First-principles data

## Hf4NbC5 [I4/m], (100) surface, 7.2 Å film
r²SCAN+SOC results
remark: doubtful: it includes the strain energy of another functional's geometry
surface energy per unit area: 2.6 J/m²

## HfPdZn₄(1 0 1) surface [P4/mmm], 11.5 Å thick
HISS results
density of states N(E) averaged over approximately EF ± 0.2 eV: 0.398 states/eV per atom